Simulation summary

[HSE06-D3(BJ)//r2SCAN+rVV10] amorphous SiO2 with 4.1 OH per nm², iodoethane adsorbed, 1.45 nm² cell (remark: not checked against measurements; one patch of a glass that a learned potential made; the slab has a lower form): molecular adsorption energy (negative if bound) = -0.88 eV